## gaseous OsH2, name: osmium dihydride
ωB97M-V//ωB97X-D3(BJ) results
remark: not checked against measurements
vertical ionization energy: 8.38 eV
adiabatic ionization energy: 8.33 eV
vertical electron affinity: 0.70 eV
adiabatic electron affinity: 1.44 eV
anion vertical detachment energy: 2.11 eV

## gaseous Ir(CO)2, name: dicarbonyliridium
PBE0-D3(BJ)//ωB97X-D3(BJ) results
remark: not checked against measurements
vertical ionization energy: 8.45 eV
adiabatic electron affinity: 2.04 eV
anion vertical detachment energy: 2.57 eV

## gaseous SiF4, name: silicon tetrafluoride
r²SCAN-D4//ωB97X-D3(BJ) results
remark: this method's mean absolute error is over its lab check's limit
vertical ionization energy: 14.80 eV

## gaseous SeO2(OH), name: hydroxodioxoselenium
ωB97M-V//ωB97X-D3(BJ) results
remark: not checked against measurements; spin-contaminated
vertical ionization energy: 11.21 eV